Pt6Co5W (Cmmm) by DFT-PBEsol -> longitudinal wave velocity of the polycrystalline aggregate 5.056 km s⁻¹, polycrystalline shear wave velocity 2.785 km s⁻¹, Debye temperature from elastic constants 390.5 K
Ru2FeB3 (R32) by DFT-HSE06 -> longitudinal wave velocity of the polycrystalline aggregate 8.341 km s⁻¹, polycrystalline shear wave velocity 4.837 km s⁻¹, Debye temperature from elastic constants 761.0 K
Cu2PdAgHf2 (I4/mmm) by DFT-PBEsol -> longitudinal wave velocity of the polycrystalline aggregate 4.365 km s⁻¹, polycrystalline shear wave velocity 2.134 km s⁻¹, Debye temperature from elastic constants 283.5 K
Rh4TiHf3Si4 (Pm) by DFT-PBEsol -> longitudinal wave velocity of the polycrystalline aggregate 5.818 km s⁻¹, polycrystalline shear wave velocity 3.209 km s⁻¹, Debye temperature from elastic constants 430.8 K
Ni5Ir (Amm2) by DFT-PBEsol -> longitudinal wave velocity of the polycrystalline aggregate 5.512 km s⁻¹, polycrystalline shear wave velocity 2.740 km s⁻¹, Debye temperature from elastic constants 409.5 K
BiAcLi2RbSb (C2/m) by DFT-PBEsol -> longitudinal wave velocity of the polycrystalline aggregate 2.915 km s⁻¹, polycrystalline shear wave velocity 1.804 km s⁻¹, Debye temperature from elastic constants 186.9 K
Pd2Co (C2/m) by DFT-PBEsol -> longitudinal wave velocity of the polycrystalline aggregate 5.171 km s⁻¹, polycrystalline shear wave velocity 2.514 km s⁻¹, Debye temperature from elastic constants 354.1 K
Cd5ZnSe3TeS2 (Pm) by DFT-PBEsol -> longitudinal wave velocity of the polycrystalline aggregate 3.757 km s⁻¹, polycrystalline shear wave velocity 1.768 km s⁻¹, Debye temperature from elastic constants 197.9 K
Ag2Y2Te3S (Cm) by DFT-PBEsol -> longitudinal wave velocity of the polycrystalline aggregate 3.611 km s⁻¹, polycrystalline shear wave velocity 1.940 km s⁻¹, Debye temperature from elastic constants 217.3 K
Sr4Te3S (Pm-3m) by DFT-PBEsol -> longitudinal wave velocity of the polycrystalline aggregate 3.877 km s⁻¹, polycrystalline shear wave velocity 2.260 km s⁻¹, Debye temperature from elastic constants 230.3 K
IrCa6Sr2 (Fm-3m) by DFT-PBEsol -> longitudinal wave velocity of the polycrystalline aggregate 3.160 km s⁻¹, polycrystalline shear wave velocity 1.742 km s⁻¹, Debye temperature from elastic constants 169.9 K
half-Heusler TiNiGe (F-43m) by DFT-HSE06 -> longitudinal wave velocity of the polycrystalline aggregate 6.557 km s⁻¹, polycrystalline shear wave velocity 3.745 km s⁻¹, Debye temperature from elastic constants 506.2 K